Computed values

SnCdPb<sub>2</sub>Te<sub>4</sub> (P2/m)
functional: SevenNet-l3i5 (machine-learned potential)
G<sub>H</sub>: 19.29 GPa
VRH Young's modulus: 49.79 GPa
Poisson's ratio ν<sub>H</sub> in the Hill approximation: 0.290
v<sub>L</sub> (polycrystal): 2.997 km/s
shear sound speed (polycrystalline): 1.629 km/s
Debye temperature from elastic constants: 168.7 K

PtTiSr<sub>2</sub>O<sub>6</sub> (I4/m)
functional: PBEsol
remark: doubtful
conduction-band effective mass: 0.39 m_0